First-principles data

Task: estimate the r2SCAN+rVV10 result for GaSbO3 [R-3] (at 300 K).
Answer: third-order force as a percentage of the second-order force for classical thermal displacements 15, percent 4-phonon contribution to τ⁻¹ of heat-carrying phonons 3 and tunnelling contribution as a percentage of thermal conductivity 1

Q: What does r2SCAN+rVV10 give for trigonal SSeW [P-3m1] (at 300 K)?
A: The third-order force as a percentage of the second-order force for classical thermal displacements is 12, the percent 4-phonon contribution to τ⁻¹ of heat-carrying phonons is 4 and the tunnelling contribution as a percentage of thermal conductivity is 0.00.